DFT results

a (1 0 0)-oriented WSi surface (P2₁3) was studied in DFT (r2SCAN), where its E_vac − EF equals 4.35 eV.
a (0001)-oriented Sc₃Zr₂C₂N₂ surface (R3̄m) was studied in DFT (r2SCAN), where its γ_surf equals 1.62 J m-2.
NaGeSbO5 (C2/c) was studied in the study of doping limits (r²SCAN, against HSE06's band edges), where its n-type doping limit below the CBM equals -0.30 eV and its E_pin(p-type) − E_VBM equals 1.27 eV.
Ba3Pd2Bi7 (Cmmm) was studied in r²SCAN+rVV10, where its formation energy per atom equals -0.67 eV per atom.